Compound	Space group	System	Method	Remark	Result
cubic ZnSe	-	uniaxial [110] strain of +1.2%	MACE-MPA-0 (machine-learned potential)	-	total energy per atom referenced to zero strain 0.747 meV per atom; σ (uniaxial, tension positive) 0.835 GPa
antiperovskite Co$_3$SnC	-	nonmagnetic calculation	SCAN	-	N(E) within ~0.2 eV of E$_F$ 1.131 states/eV per atom; E − E(FM start) 130.3 meV per Co atom
ordered Ga$_{0.75}$In$_{0.25}$N	#156	-	GGA-PBEsol	-	effective mass of electrons 0.11 mₑ
Al$_3$As$_2$Sb	#119	-	GGA-PBEsol	doubtful	mean clamped-ion dielectric constant 10.72; n$_{avg}$ (long-wavelength limit, mean over directions) 3.274